When monoclinic GaAl₇P₂As₆ [Pm] (-1% biaxial strain in the (100) plane) is calculated with PET-MAD-S 1.6+D3(BJ) (machine-learned potential), the strain energy Es is 1.751 meV atom⁻¹ and the mean biaxial stress (tension positive) is -1.315 GPa.
When rock-salt YN [Fm3̄m] (+1.6% biaxial strain in the (110) plane, other dimensions held) is calculated with DFT-r2SCAN, the strain energy Es is 9.232 meV atom⁻¹ and the mean biaxial stress (tension positive) is 6.364 GPa.
When W5Co [Cmmm] (-1.5% uniaxial strain along [100]) is calculated with PET-OMat-S (machine-learned potential), the strain energy Es is 3.003 meV atom⁻¹ and the uniaxial normal stress (compression negative) is -4.075 GPa.
We ran PET-MAD-S 1.6 (machine-learned potential) on rhombohedral MgLuPd₄In₂ [R3̄m] (+0.75% uniaxial strain along [0001]) and found that its strain energy Es is 0.422 meV atom⁻¹ and its uniaxial normal stress (compression negative) is 1.058 GPa.
When Sr4Te3 [R-3m] (-0.8% uniaxial strain along [1-100]) is calculated with DFT-PBEsol, the strain energy Es is 0.282 meV atom⁻¹ and the uniaxial normal stress (compression negative) is -0.285 GPa.
We ran r²SCAN+D3(BJ) on orthorhombic ZrSPo [Pnma] (+1% uniaxial strain along [100]) and found that its strain energy Es is 0.734 meV atom⁻¹ and its uniaxial normal stress (compression negative) is 0.805 GPa.
When rhombohedral ordered Cd₀.₄Hg₀.₆S [R3m] (+1.2% uniaxial strain along [1-100]) is calculated with PET-MAD-S 1.6 (machine-learned potential), the strain energy Es is 0.412 meV atom⁻¹ and the uniaxial normal stress (compression negative) is 0.445 GPa.
We ran GFN1-xTB (tight binding) on SnGe4Si7 [P3m1] (+3% biaxial strain in the (0001) plane, other dimensions held) and found that its strain energy Es is 20.96 meV atom⁻¹ and its mean biaxial stress (tension positive) is 4.319 GPa.